At the HSE06 hybrid DFT level, Ni vacancy in La2MgNiO6 (R-3) (remark: further charges may be stable) shows a (+2/0) CTL above the VBM of 0.56 eV, a (+2/0) CTL below the CBM of 2.11 eV, a (0/-2) CTL above the VBM of 1.43 eV, a (0/-2) CTL below the CBM of 1.25 eV, a (-2/-4) CTL above the VBM of 1.62 eV and a (-2/-4) CTL below the CBM of 1.05 eV. At the HSE06 hybrid DFT level, a (100) slab of monoclinic SrLaO$_{2}$(O$_{2}$) (Cm) (O termination above Sr, from the bulk band edges) shows an electron affinity of 2.49 eV. At the r2SCAN meta-GGA level, a (100) slab of orthorhombic CdSiN$_{2}$ (Pna2$_{1}$) (N termination above CdSi, from the bulk band edges) shows an IP of 5.51 eV. At the r2SCAN+rVV10 with HSE06 band edges level, a Li-on-Hg substitution (LiHg) in orthorhombic Hg$_{3}$CdS$_{4}$ (Pmn2$_{1}$) (Wyckoff position 2a (0, 0.17, 0)) shows a (0/-1) CTL above the VBM of 0.03 eV and a (0/-1) CTL below the CBM of 0.86 eV. At the DD-RSH-CAM level, the H interstitial (H$_{i}$) in orthorhombic barium digermanate (BaGe$_{2}$O$_{5}$) (Cmce) shows a (+1/-1) CTL above the VBM of 5.11 eV and a (+1/-1) CTL below the CBM of 0.40 eV. At the r2SCAN meta-GGA level, a (0001) slab of trigonal Na$_{2}$BaMg(PO$_{4}$)$_{2}$ (P-3) (half a layer of Ba termination above O) shows an outward shift δz of outer Ba atoms with respect to mid-slab of -0.15 Å. According to HSE06 hybrid DFT, a (001) slab of tetragonal Ba$_{3}$Mo$_{2}$O$_{7}$ (I4/mmm) (O termination above Ba, from the bulk band edges) has an electron affinity of 0.39 eV. According to r2SCAN meta-GGA, a (311) slab of cubic Ti$_{7}$SiN$_{8}$ (Fm-3m) (N termination above N (out of 3 N) and Ti$_{3}$Si) has a workfunction of 3.84 eV. At the r2SCAN meta-GGA level, the (100) surface of Ca5MgIn4 (P4/mmm) (ending in In (out of MgIn4) over 5 Ca and, on the other side, ending in MgIn3 (out of MgIn4) over 5 Ca) shows an averaged surface energy E$_{surf}$ of 0.90 J/m² and an azimuthally averaged mean surface stress (tensile > 0) of 0.3 N/m. At the r2SCAN meta-GGA level, a neutral Ir vacancy (VIr) in tetragonal BaIr$_{4}$Sn$_{6}$ (I-42m) (Ir-rich) shows an E$_{f}$ (unrelaxed) of 1.96 eV and a change in net magnetisation of 0.0 μ_B. According to DD-RSH-CAM, a La-on-Hg substitution (LaHg) in tetragonal MgHgTe$_{2}$ (I-42d) (remark: further charges may be stable) has a (+1/-1) CTL above the VBM of 1.94 eV and a (+1/-1) CTL below the CBM of 0.08 eV. At the HSE06 hybrid DFT level, a (110) slab of cubic Co$_{4}$SnS$_{8}$ (F-43m) (half a layer of S termination above Co, half a layer of S and Co$_{2}$SnS$_{4}$, from the bulk band edges) shows an electron affinity of 4.99 eV.